compound; symmetry; case; method; avg. NN distance r_NN [angstrom]; film thickness (nucleus to nucleus) [angstrom]; shortest interatomic distance d_min [angstrom]
rhombohedral ordered Cd0.2Hg0.2Zn0.6S; R3m; (11-20) facet, 3.9 Å thick film; PBEsol; 2.284; 2.684; 2.239
rhombohedral PbSiGe2; R3m; (11-20) facet, 4.2 Å thick film; PBE; 2.498; 3.113; 2.399